Simulation summary

| formula | case | functional | remark | result |
|---|---|---|---|---|
| CCHCHCHCO adsorbate on Rh(211) | - | optB88-vdW//rev-vdW-DF2 | the same calculation in rev-vdW-DF2 missed its lab check | formation energy (against CH4(g), H2O(g) and H2(g)) 4.46 eV |
| the reaction Ir(EtCp)(cod)(g) + 2 chd(g) → Ir(s) + cyclo[C(CHCH3)CHCHCHCH](g) + 10/3 C6H6(g) + 9/2 H2(g) | chd: 1,3-cyclohexadiene, cod: 1,5-cyclooctadiene | r2SCAN+rVV10//rev-vdW-DF2 | this method missed its lab check, putting depositions too far uphill | electronic reaction energy 1.50 eV; reaction free energy with each gas at 1 bar (200 °C) -3.33 eV; reaction free energy with each gas at 1 bar (300 °C) -4.12 eV; reaction free energy with each gas at 1 bar (400 °C) -4.93 eV |